Q: What does PBE give for Al3Li with 3% Pt for Al?
A: The APB energy on the glide plane is 130 mJ/m², the cross-slip plane antiphase boundary energy is 57 mJ/m² and the solute-induced lattice strain Δa/a is -0.598 %.